crystal, space group, case, method, remark, result
MgScNi4, F-43m, "neutral Ni vacancy, 24-atom cell, from the pure elements", optB86b-vdW, doubtful: it includes the strain energy of another functional's geometry, formation energy 1.89 eV
As2 Co1 Mo1, P6_3/mmc, -, r2SCAN meta-GGA, -, average volume per atom 14.8 Å^3/atom
Pt3Ag, P-6m2, "neutral N interstitial, 36-atom cell, Pt-rich", N12, doubtful: it includes the strain energy of another functional's geometry, formation energy 2.83 eV
Mo3 S3 Se5 W1, Cm, "neutral S_Mo center (next to 2 S and 4 Se), calculated in a cell of 24 atoms", PBEsol0, doubtful, calculated widest DOS gap near the Fermi level EF 0.990 eV; calculated E_gap (HOMO-LUMO) 0.990 eV